DFT results

Formula, Symmetry, System, Functional, Remark, Computed band-gap energy [eV], expt.
ordered CdS0.2Se0.6Te0.2, R3m, -, HSE, -, 0.00, -
neon (Ne), Im-3m, biaxially strained by +3% in the (001) plane, HSE06+D3, -, 14.68, "unstrained Ne (solid, Fm-3m): band gap 21.4 eV (single crystal)"
Ca4 O10 Ti3, I4/mmm, at 20 GPa, TPSSh, -, 2.94, -
Cl1 H1 Mg1, P6_3/mmc, biaxially strained by +2.25% in the (11-20) plane, WC, -, 2.85, -
ordered Sn0.25Ge0.75Te, R-3m, -, r²SCAN, doubtful: the gap is so narrow that the bands may be crossed or inverted, 0.10, -
Ge3 Ni1 Pt2 Zr3, P3m1, -, HSEsol+SOC, -, 1.04, -
Au1 Ba1 Ga1 Pd1, R3m, -, LDA, -, 0.00, -
Ag6 Ge1 In1, Fmmm, -, WC, -, 0.00, -
Ba5 O6 Y1, C2/m, -, GGA-PBEsol, -, 0.00, -
Ca1 Cu2 Se3 Si1 Te1, Cm, "ordering with Cm symmetry, 44% of pairs unlike", HSE, -, 2.21, -
Ga5 Ir1 U1, P4/mmm, -, HSE, -, 0.00, -
Ba2 Cu3 Fe1 Ga10, Cm, at 10 GPa, r²SCAN, -, 0.00, -